Simulation summary

1. CoB [I41/amd]: LDA (VWN) density of states within about 0.2 eV of the Fermi energy 0.721 states/eV per atom
2. SrCa [#166], on the lattice of BaCa: HSE03 density of states within about 0.2 eV of the Fermi energy 1.254 states/eV per atom, average electron speed at the Fermi level 4.179 10⁵ m/s
3. TiNi2B2 [I4/mmm]: PBEsol+SOC density of states within about 0.2 eV of the Fermi energy 0.574 states/eV per atom
4. Sn5SSe2Te2 [#160], on the lattice of Ge5SSe2Te2: r²SCAN density of states within about 0.2 eV of the Fermi energy 0.140 states/eV per atom
5. Na2RuCl6 [#148], on the lattice of Na2RuBr6: rVV10+SOC density of states within about 0.2 eV of the Fermi energy 0.684 states/eV per atom, largest atomic spin magnetic moment 1.443 μB, magnitude of the largest atomic orbital magnetic moment 0.268 μB
6. Ta2W4Nb [R-3m]: SOGGA (remark: doubtful: the average over energy may be far from the value at the Fermi level itself, and can even change the other way) density of states within about 0.2 eV of the Fermi energy 0.567 states/eV per atom
7. Nb6RhAu [Pm-3]: BLYP density of states within about 0.2 eV of the Fermi energy 1.091 states/eV per atom
8. TaWRu4Ir2 [#12]: LDA density of states within about 0.2 eV of the Fermi energy 0.811 states/eV per atom
9. YTaGe [P4/nmm]: PBEsol (remark: doubtful: the average over energy may be far from the value at the Fermi level itself, and can even change the other way) density of states within about 0.2 eV of the Fermi energy 0.989 states/eV per atom
10. LaYGaSi [#216]: PBEsol+SOC density of states within about 0.2 eV of the Fermi energy 0.700 states/eV per atom, average electron speed at the Fermi level 4.181 10⁵ m/s
11. Sc2Sb2S3Te3 [R-3m]: r2SCAN+D3(BJ) density of states within about 0.2 eV of the Fermi energy 0.407 states/eV per atom
12. Ag2Pt5 [I4/mmm]: vdW-DF2 density of states within about 0.2 eV of the Fermi energy 1.213 states/eV per atom
13. BaAg2Si2 [#139]: PBEsol density of states within about 0.2 eV of the Fermi energy 0.366 states/eV per atom, Voigt–Reuss–Hill shear modulus 43.41 GPa, Hill-averaged Young's modulus 110.0 GPa, C11 129.2 GPa, C12 40.74 GPa, C13 60.12 GPa
14. TiWAu [#164]: r2SCAN+rVV10 density of states within about 0.2 eV of the Fermi energy 0.808 states/eV per atom
15. TaAl [#11]: PBEsol density of states within about 0.2 eV of the Fermi energy 0.492 states/eV per atom, average electron speed at the Fermi level 4.268 10⁵ m/s, Voigt–Reuss–Hill shear modulus 62.19 GPa, Hill-averaged Young's modulus 165.5 GPa, isotropic Poisson ratio (VRH) 0.331, speed of sound (longitudinal, polycrystalline) 4.833 km s⁻¹
16. Y3GaN [#221], +0.8% uniaxial strain along [001]: PBEsol density of states within about 0.2 eV of the Fermi energy 0.358 states/eV per atom, direction-averaged ω_p 3.232 eV, Drude ħω_p (ab-plane component) 3.218 eV, intraband plasma frequency ω_p (E ∥ c) 3.260 eV, mean ρ_0 × λ over crystal directions 22.55 10⁻¹⁶ Ω m², basal-plane ρλ 22.77 10⁻¹⁶ Ω m²